DFT results

The Si<sub>Hf</sub>–Sr<sub>Hf</sub> pair in m-HfO<sub>2</sub> was studied in HSE06 (remark: the host may rearrange around Si_Hf–Sr_Hf(0)), where its defect magnetic moment μ in the q = 0 state equals 0 Bohr magnetons.